Compound  Space group  System  Theory  Result
LiLaSb2  P4/nmm, tetragonal  point defect Ba_La, 1-in-8 replacement  PBEsol  energy of substitution 1.2 eV
Mg3La3TlGa2  P-6, hexagonal  -  PBE  highest zone-center phonon frequency of the computed cell 230.2 1/cm; enthalpy of mixing ΔH_mix from the P-62m end members MgLaTl and MgLaGa 9.613 meV/atom
LiAuI4  P2_1/c, monoclinic  ultrathin sheet, layer number N = 1  r2SCAN+D3(BJ)  CBM depth below vacuum 5.4 eV
zinc blende indium antimonide  -  point defect Va_Sb (q = 0), cell size N_atoms = 32  PBE  average outward breathing displacement of the defect's nearest neighbours -0.095 Å; maximum atomic displacement in the host lattice 0.710 Å